Calculated properties

Crystal; Space group; Functional; Result
hexagonal calcium carbide CaC18; No. 189; r²SCAN+rVV10; "mean Bader basin volume (Ca) 16.1 Å³; mean Bader basin volume (C) 8.9 Å³"
orthorhombic potassium platinum germanide KPt5Ge2; No. 71; r²SCAN; "mean Bader basin volume (K) 16.5 Å³; mean Bader basin volume (Pt) 19.9 Å³; mean Bader basin volume (Ge) 12.9 Å³"
tetragonal La5NSe4; No. 139; r²SCAN+rVV10; "mean Bader basin volume (La) 23.3 Å³; mean Bader basin volume (N) 20.1 Å³; mean Bader basin volume (Se) 31.9 Å³"
RbTlAgI3; P21/m; r²SCAN+rVV10; "mean Bader basin volume (Rb) 29.5 Å³; mean Bader basin volume (Tl) 33.1 Å³; mean Bader basin volume (Ag) 22.9 Å³; mean Bader basin volume (I) 50.0 Å³"
cubic rubidium sodium scandium iodide Rb2NaScI6; No. 225; r²SCAN+rVV10; "mean Bader basin volume (Rb) 34.3 Å³; mean Bader basin volume (Na) 9.2 Å³; mean Bader basin volume (Sc) 11.2 Å³; mean Bader basin volume (I) 53.8 Å³"
triclinic Zr-Pd-Au compound ZrPd7Au4; No. 2; r²SCAN; "mean Bader basin volume (Zr) 12.3 Å³; mean Bader basin volume (Pd) 15.8 Å³; mean Bader basin volume (Au) 17.6 Å³"
monoclinic gold rhodium telluride AuRhTe4; No. 12; r²SCAN+rVV10; "mean Bader basin volume (Au) 23.2 Å³; mean Bader basin volume (Rh) 18.0 Å³; mean Bader basin volume (Te) 27.8 Å³"
LaNiAs2; Cmcm; r²SCAN; "mean Bader basin volume (La) 21.5 Å³; mean Bader basin volume (Ni) 13.2 Å³; mean Bader basin volume (As) 22.1 Å³"
triclinic Ta3Se8Br6; No. 2; r²SCAN+rVV10; "mean Bader basin volume (Ta) 12.7 Å³; mean Bader basin volume (Se) 27.9 Å³; mean Bader basin volume (Br) 35.8 Å³"
orthorhombic GaSnI2Cl; No. 63; r²SCAN+rVV10; "mean Bader basin volume (Ga) 24.7 Å³; mean Bader basin volume (Sn) 24.3 Å³; mean Bader basin volume (I) 44.4 Å³; mean Bader basin volume (Cl) 32.1 Å³"
Pt5P2; C2/c; r²SCAN; "mean Bader basin volume (Pt) 16.9 Å³; mean Bader basin volume (P) 11.8 Å³"
orthorhombic Sr-Cu-Al compound SrCu2Al3; No. 63; r²SCAN; "mean Bader basin volume (Sr) 19.9 Å³; mean Bader basin volume (Cu) 21.4 Å³; mean Bader basin volume (Al) 15.7 Å³"
Ca2LaBiO6; P21/c; r²SCAN; "mean Bader basin volume (Ca) 12.4 Å³; mean Bader basin volume (La) 18.6 Å³; mean Bader basin volume (Bi) 12.6 Å³; mean Bader basin volume (O) 15.3 Å³"
triclinic C11H14AuCl4NOS; No. 2; r²SCAN+rVV10; "mean Bader basin volume (N) 13.0 Å³; mean Bader basin volume (H) 6.1 Å³; mean Bader basin volume (Au) 19.0 Å³; mean Bader basin volume (C) 9.8 Å³; mean Bader basin volume (O) 11.8 Å³; mean Bader basin volume (S) 24.5 Å³"
orthorhombic strontium palladium germanide SrPd2Ge; No. 62; r²SCAN; "mean Bader basin volume (Sr) 17.8 Å³; mean Bader basin volume (Pd) 21.9 Å³; mean Bader basin volume (Ge) 18.2 Å³"
triclinic RbPuO3(SeO3); No. 1; r²SCAN+U; "mean Bader basin volume (Rb) 28.4 Å³; mean Bader basin volume (Pu) 14.3 Å³; mean Bader basin volume (Se) 15.5 Å³; mean Bader basin volume (O) 18.2 Å³"
rhombohedral C12H24N3O12Tb; No. 146; r²SCAN+rVV10; "mean Bader basin volume (N) 13.1 Å³; mean Bader basin volume (H) 4.5 Å³; mean Bader basin volume (Tb) 13.2 Å³; mean Bader basin volume (C) 6.9 Å³; mean Bader basin volume (O) 15.8 Å³"
monoclinic barium copper plutonium oxide BaCuPuO5; No. 15; r²SCAN+U; "mean Bader basin volume (Ba) 23.9 Å³; mean Bader basin volume (Cu) 12.1 Å³; mean Bader basin volume (Pu) 13.9 Å³; mean Bader basin volume (O) 14.7 Å³"
orthorhombic Ca-Mg-Zn compound CaMgZn; No. 63; r²SCAN; "mean Bader basin volume (Ca) 16.6 Å³; mean Bader basin volume (Mg) 14.0 Å³; mean Bader basin volume (Zn) 42.9 Å³"
tetragonal Ta-Co-Al compound TaCoAl2; No. 123; r²SCAN; "mean Bader basin volume (Ta) 19.6 Å³; mean Bader basin volume (Co) 19.6 Å³; mean Bader basin volume (Al) 8.2 Å³"
tetragonal Nb-V-Fe compound NbV2Fe3; No. 123; r²SCAN; "mean Bader basin volume (Nb) 14.9 Å³; mean Bader basin volume (V) 10.6 Å³; mean Bader basin volume (Fe) 14.5 Å³"
tetragonal Ba-Zn-Sn compound BaZn2Sn2; No. 139; r²SCAN; "mean Bader basin volume (Ba) 27.5 Å³; mean Bader basin volume (Zn) 20.3 Å³; mean Bader basin volume (Sn) 29.6 Å³"
Ag3SnTe4; Pmn21; r²SCAN+rVV10; "mean Bader basin volume (Ag) 24.9 Å³; mean Bader basin volume (Sn) 26.5 Å³; mean Bader basin volume (Te) 38.9 Å³"
CuMg2Ta2O8; C2/c; r²SCAN+U; "mean Bader basin volume (Cu) 9.2 Å³; mean Bader basin volume (Mg) 4.7 Å³; mean Bader basin volume (Ta) 9.3 Å³; mean Bader basin volume (O) 13.4 Å³"